Computed values

1. free-standing (111) slab of polar orthorhombic (Pca21) HfO2 with 8 cation layers, P along c, adsorption of 1 OH⁻ on the P+ surface and 1 H⁺ on the P− surface per 45 Å²: r²SCAN+rVV10 (remark: not checked against measurements) polar displacement at the film center normalized to the bulk value (along the bulk polar direction) 103 %, in-plane polar displacement of cations relative to anions at the film centre (magnitude) 0.234 Å, polar displacement Δz (cation minus anion) in the central layers of the slab, toward the positive surface 0.180 Å
2. free-standing (110) slab of polar orthorhombic (Pca21) Hf0.5Zr0.5O2 with 8 cation layers, polarization along c, alternating Hf and Zr planes, 1 O per 37 Å² cell on each surface replaced by 2 F each: r²SCAN+rVV10 (remark: not checked against measurements) polar displacement at the film center normalized to the bulk value (along the bulk polar direction) 89 %, in-plane polar displacement of cations relative to anions at the film centre (magnitude) 0.258 Å, magnitude of the out-of-plane cation off-centering relative to the anions at the slab center 0.000 Å